wurtzite-kesterite Ag2ZnSiS4, +3% biaxial strain in the (010) plane
functional: LDA
energy relative to the unstrained cell: 12.22 meV/atom
mean in-plane stress, positive in tension: 3.283 GPa

Cr2AlB (space group P63/mmc), +0.8% uniaxial strain along [11-20]
functional: SevenNet-0 (machine-learned potential)
energy relative to the unstrained cell: 0.256 meV/atom
uniaxial stress, positive in tension: 0.938 GPa

CaF2 (space group Fm-3m), -1% uniaxial strain along [110]
functional: r²SCAN
energy relative to the unstrained cell: 0.438 meV/atom
uniaxial stress, positive in tension: -1.045 GPa

Li7TaO6 (space group R3), +1.2% biaxial strain in the (0001) plane
functional: PBEsol
energy relative to the unstrained cell: 1.433 meV/atom
mean in-plane stress, positive in tension: 2.052 GPa

Al2CO (space group R-3m), +1.5% biaxial strain in the (10-10) plane
functional: PET-OMat-S (machine-learned potential)
energy relative to the unstrained cell: 5.427 meV/atom
mean in-plane stress, positive in tension: 5.490 GPa

GeSi3 (space group P-4m2), -0.75% biaxial strain in the (001) plane
functional: GFN1-xTB (tight binding)
energy relative to the unstrained cell: 1.006 meV/atom
mean in-plane stress, positive in tension: -0.960 GPa

In2S3 (indium sulfide) (space group R-3c), -3% biaxial strain in the (11-20) plane, other dimensions held
functional: PBEsol
energy relative to the unstrained cell: 23.15 meV/atom
mean in-plane stress, positive in tension: -6.029 GPa

half-Heusler ZrPdSn, +2% biaxial strain in the (111) plane, other dimensions held
functional: r²SCAN
energy relative to the unstrained cell: 15.43 meV/atom
mean in-plane stress, positive in tension: 5.510 GPa

AlB2N3 (space group Imm2), -1% uniaxial strain along [010]
functional: r²SCAN
energy relative to the unstrained cell: 1.473 meV/atom
uniaxial stress, positive in tension: -6.191 GPa

GaB3Sb2As2 (space group Cm), +2% uniaxial strain along [010], other dimensions held
functional: PBEsol
energy relative to the unstrained cell: 2.980 meV/atom
uniaxial stress, positive in tension: 2.322 GPa

RbBrF2 (space group P6_3/mmc), +1% biaxial strain in the (0001) plane
functional: r²SCAN
energy relative to the unstrained cell: 0.307 meV/atom
mean in-plane stress, positive in tension: 0.182 GPa

Mg2H2O3 (space group P-3m1), -3% uniaxial strain along [11-20]
functional: vdW-DF-cx
energy relative to the unstrained cell: 4.743 meV/atom
uniaxial stress, positive in tension: -5.936 GPa

MgCd3SeTe3 (space group Pmm2), +2% uniaxial strain along [010], other dimensions held
functional: optPBE-vdW
energy relative to the unstrained cell: 2.197 meV/atom
uniaxial stress, positive in tension: 1.151 GPa

Zn2Hg2SeTe3 (space group P3m1), -2.4% biaxial strain in the (10-10) plane
functional: Stillinger-Weber (force field)
energy relative to the unstrained cell: 8.074 meV/atom
mean in-plane stress, positive in tension: -1.843 GPa

Pb3O4 (lead oxide) (space group Pbam), +1.5% biaxial strain in the (100) plane
functional: LDA
energy relative to the unstrained cell: 3.209 meV/atom
mean in-plane stress, positive in tension: 2.255 GPa

YGaCO (space group R-3m), -4.5% uniaxial strain along [1-100], other dimensions held
functional: CHGNet 0.3.0 (machine-learned potential)
energy relative to the unstrained cell: 18.32 meV/atom
uniaxial stress, positive in tension: -9.919 GPa

3R-WS2 (space group R3m), +1% uniaxial strain along [11-20]
functional: GFN1-xTB (tight binding)
remark: doubtful: it relaxed to a cell whose proportions differ from the given one's by over 8%
energy relative to the unstrained cell: 1.014 meV/atom
uniaxial stress, positive in tension: 1.897 GPa

Mg2AgGaTe4 (magnesium silver gallium telluride) (space group I-42m), +1.5% uniaxial strain along [001]
functional: TM
energy relative to the unstrained cell: 0.311 meV/atom
uniaxial stress, positive in tension: 0.277 GPa

RbTlCuAuI4 (space group C2), +1% uniaxial strain along [100], other dimensions held
functional: PET-OMat-S (machine-learned potential)
energy relative to the unstrained cell: 0.206 meV/atom
uniaxial stress, positive in tension: 0.147 GPa

alpha-AgGaO2 (space group R-3m), -3% uniaxial strain along [1-100]
functional: BEEF-vdW
energy relative to the unstrained cell: 7.051 meV/atom
uniaxial stress, positive in tension: -5.792 GPa

HgHfCl6 (mercury hafnium chloride) (space group R-3), +1.5% uniaxial strain along [0001]
functional: PET-OMat-S (machine-learned potential)
energy relative to the unstrained cell: 0.575 meV/atom
uniaxial stress, positive in tension: 0.447 GPa

Hg4ZnSe2Te3 (space group Imm2), +4.5% shear strain between [001] and [010]
functional: rev-vdW-DF2
energy relative to the unstrained cell: 3.627 meV/atom
shear stress: 0.798 GPa

Ga3Al2PAs4 (space group R3m), -0.8% uniaxial strain along [11-20]
functional: r²SCAN
energy relative to the unstrained cell: 0.565 meV/atom
uniaxial stress, positive in tension: -1.020 GPa

CdSnAs2 (space group P-4m2), +1.2% biaxial strain in the (001) plane
functional: PET-OMat-S (machine-learned potential)
energy relative to the unstrained cell: 1.275 meV/atom
mean in-plane stress, positive in tension: 0.546 GPa